{"compound": "Ga3In2AlAs6", "space_group": "P31m", "system": "shear strain of +3% between the [11-20] and [0001] directions", "method": "DFT (PBEsol)", "remark": "doubtful: the gap is so narrow that the bands may be crossed or inverted", "calculated energy band gap [eV]": 0.02}
{"compound": "TiSnTe4", "space_group": "P-3m1", "method": "DFT (r2SCAN)", "calculated energy band gap [eV]": 0.00}
{"compound": "SbTaO4", "space_group": "Cmmm", "method": "DFT (PBEsol)", "calculated energy band gap [eV]": 0.93, "measured": "SbTaO4 (phase not stated): band gap = 3.7 eV (powder)"}
{"compound": "Rb2SeCl3I3", "space_group": "R3m", "system": "at 6 GPa", "method": "DFT (PBEsol)", "calculated energy band gap [eV]": 0.56}